The (010) face of orthorhombic Co3Mn2Ta (space group No. 65) (t_film = 6.2 Å) was studied in GGA-PBEsol, where its mean nearest-neighbour distance equals 2.424 Å, its height difference between the highest and lowest nuclei in the film equals 4.119 Å and its shortest nearest-neighbor distance equals 2.334 Å. Within MS-B86bl, L12-ordered Cu3Ag is found to have an electronic density of states near the Fermi level (within about 0.2 eV) of 0.308 states/eV per atom. Within rVV10, an ultrathin sheet of In2Te5(II) (layer number N = 1) is found to have a cleaving energy of 0.38 J m⁻². orthorhombic Rh5Cr (space group No. 38) was studied in SevenNet-0 (machine-learned potential), where its cell volume per atom equals 14.0 Å3/atom. The (010) face of monoclinic Hg3SSe2 (space group No. 9) (t_film = 12.8 Å) was studied in GGA-PBEsol, where its EA equals 5.05 eV. Within GGA-PBEsol, monoclinic SnCo5Fe3Ta3 (space group No. 8) is found to have an average distance d_avg from Fe to the 6 nearest atoms of 2.347 Å and an average distance d_avg from Co to the 6 nearest atoms of 2.383 Å. Within r²SCAN, Fe substituting for Ru in RuCuO4 (space group Pnc2) (1 in 4) is found to have a unit cell dimension a of 4.878 Å, a cell parameter along the b axis of 4.356 Å, a unit-cell parameter c of 5.513 Å, an average nearest-neighbor distance at the 6-coordinate dopant site of 1.872 Å and a change in cell volume per atom of -2.957 %. Within MACE-MPA-0 (machine-learned potential), monoclinic AlY2N3 (space group No. 12) is found to have a cell volume per atom of 13.2 Å3/atom. cubic AuFe4Ti (space group No. 216) was studied in GGA-PBEsol (remark: doubtful), where its electronic density of states near the Fermi level (within about 0.4 eV) equals 0.993 states/eV per atom, its degree of spin polarisation around EF equals -21.09 % and its max. atomic spin moment ms equals 1.784 μB. Within r²SCAN, rhombohedral IrSc6O12 (space group No. 148) is found to have a bulk elastic modulus of 178 GPa. Within r²SCAN, the (100) face of monoclinic Ga3N2P (space group No. 5) (t_film = 10.1 Å) is found to have a mean nearest-neighbour distance of 1.988 Å, a height difference between the highest and lowest nuclei in the film of 9.507 Å and a shortest nearest-neighbor distance of 1.850 Å. The (001) face of tetragonal NiIr2 (space group No. 139) (t_film = 5.4 Å) was studied in GGA-PBEsol, where its electronic density of states near the Fermi level (within about 0.2 eV) equals 1.535 states/eV per atom. Within GGA-PBEsol, the (11-20) face of trigonal AlGa3As4 (space group No. 156) (t_film = 4.0 Å) is found to have an ionisation energy of 5.60 eV. Within PET-OMat-S (machine-learned potential), a gold-on-scandium substitution in trigonal Sc2C (space group No. 164) (1 of 18 replaced) is found to have a substitution energy of 1.01 eV. Within MS0, tetragonal TlAlAu2Ti2 (space group No. 115) is found to have a cell volume per atom of 19.7 Å3/atom. The neutral thallium vacancy (site 2 of 2) in rhombohedral SnTl2SrCl6 (space group No. 146) (30-atom host supercell) was studied in HSE06, where its mean outward displacement of first-shell atoms from the defect site equals 0.278 Å and its maximum displacement of a host atom from its unrelaxed position equals 1.567 Å.